With WC, we obtain for Al4NiPdRu4 in Amm2 (uniaxially strained by -1.5% along [001]) a D(E) averaged from about 0.2 eV below to about 0.2 eV above EF of 1.074 states/eV per atom.
Calculations on cubic SiV3 (uniaxially strained by +1.6% along [111]) with AM05 yield a D(E) averaged from about 0.2 eV below to about 0.2 eV above EF of 1.486 states/eV per atom, an energy difference ΔE with respect to the unstrained lattice of 1.266 meV per atom and a uniaxial tensile stress (negative in compression) of 2.666 GPa.